Simulation summary

vapor-phase conversion of TaCl<sub>5</sub> and Zn(C<sub>2</sub>H<sub>5</sub>)<sub>2</sub> into Ta(C<sub>2</sub>H<sub>5</sub>)Cl<sub>4</sub> and Zn(C<sub>2</sub>H<sub>5</sub>)Cl by exchange of ligands; ωB97X-D3(BJ); r(Ta–C) for the bond formed in the first product 2.13 angstrom; Mayer bond order of the new Ta-C bond in the first product 1.06; Hirshfeld charge q(Ta) in the first product 0.62 e; Zn-Cl bond length in the second product (bond formed by the reaction) 2.11 angstrom; Zn-Cl Mayer BO (bond formed, product 2) 1.02; net charge on Zn in the second product from Hirshfeld population analysis 0.50 e